Computed values

1. BaSbO<sub>2</sub>Cl (Cmcm, #63): the Bethe-Salpeter equation (on r2SCAN's bands) lowest singlet exciton binding energy from the Bethe–Salpeter equation 0.836 eV, energy offset ΔE of the lowest optically bright exciton from the lowest singlet state 748 meV, splitting between the lowest singlet and the first non-dark singlet 400 meV, first bright exciton's total oscillator strength 0.24 per nm³, oscillator strength of the first bright exciton along its strongest polarization direction 0.7 per nm³, singlet–triplet energy gap ΔE<sub>ST</sub> 385.7 meV